Calculations on Ba$_6$GaBiO$_2$ (space group P4/mmm) with r²SCAN yield a density of states within about 0.4 eV of the Fermi level of 0.381 states/eV per atom. With GGA-PBEsol, we obtain for a neutral vacant Cs site (Va$_{Cs}$) in CsMn$_2$P$_2$ (space group I4/mmm) (25 atoms per supercell) (remark: doubtful: the run may have ended in a false, metastable or unconverged electronic or spin state) a density of states within about 0.4 eV of the Fermi level of 0.698 states/eV per atom, a spin polarisation near the Fermi level of -63.21 %, a net spin moment of the cell of 18.18 μB and a largest spin moment on one atom of 1.720 μB. With GGA-PBEsol, we obtain for ThPd$_4$Al$_8$ (space group I4/mmm) a density of states within about 0.4 eV of the Fermi level of 0.343 states/eV per atom. With r2SCAN+rVV10, we obtain for Se substituting for S (Se$_{S}$) (next to 1 Hf and 2 Pt) in HfPtS$_2$Te$_2$ (space group Pm) (substituted fraction x = 1/8) a density of states within about 0.4 eV of the Fermi level of 0.158 states/eV per atom. Calculations on S substituting for B (S$_{B}$) (4-fold site) in oP10-chromium tetraboride (doped with 12.5% sulfur) with LDA yield a density of states within about 0.4 eV of the Fermi level of 0.321 states/eV per atom. Calculations on HfW$_3$O$_8$ (space group P1) with AM05 yield a density of states within about 0.4 eV of the Fermi level of 0.418 states/eV per atom. With r²SCAN, we obtain for a neutral native Ni interstitial (Ni$_{i}$) in NiMoP$_2$ (space group P6$_3$/mmc) (32 atoms per supercell) a density of states within about 0.4 eV of the Fermi level of 0.304 states/eV per atom. Calculations on Nb substituting for Ti (Nb$_{Ti}$) in Na$_2$CuTiS$_4$ (space group P-6m2) (substituted fraction x = 1/4) with GGA-PBEsol (remark: doubtful) yield a density of states within about 0.4 eV of the Fermi level of 0.519 states/eV per atom. Calculations on LiAg (space group P4/mmm) with LAK yield a density of states within about 0.4 eV of the Fermi level of 0.288 states/eV per atom, a Drude plasma energy (mean over directions) of 7.351 eV, a Drude plasma energy (in the basal plane) of 7.357 eV, a Drude plasma energy (along c) of 7.338 eV, a resistivity times mean free path, ρλ (mean over directions) of 10.47 10⁻¹⁶ Ω m² and a resistivity times mean free path, ρλ (in the basal plane) of 10.50 10⁻¹⁶ Ω m². Calculations on PdAuSn$_8$ (space group C2) with GGA-PBE yield a density of states within about 0.4 eV of the Fermi level of 0.427 states/eV per atom. With GGA-PBEsol, we obtain for a neutral Mo antisite on the Si site (Mo$_{Si}$) (next to 1 Mo, 5 Si and 4 W) in W$_2$MoSi$_6$ (space group Fmmm) (27 atoms per supercell) a density of states within about 0.4 eV of the Fermi level of 0.301 states/eV per atom. With r²SCAN, we obtain for GaAlInH$_9$ (space group P3m1) a density of states within about 0.4 eV of the Fermi level of 0.069 states/eV per atom. With TPSS, we obtain for TaWTi$_2$N$_4$ (space group P3m1) a density of states within about 0.4 eV of the Fermi level of 0.395 states/eV per atom. With GGA-PBE, we obtain for P substituting for Se in PdTeSe (space group P3m1) (1 in 9) a density of states within about 0.4 eV of the Fermi level of 0.431 states/eV per atom. Calculations on rock-salt hafnium nitride (space group Fm-3m) with PW91 yield a density of states within about 0.4 eV of the Fermi level of 0.294 states/eV per atom. With r²SCAN, we obtain for O substituting for N in Na3N (space group P6/mmm) (12.5% O) a density of states within about 0.4 eV of the Fermi level of 0.078 states/eV per atom.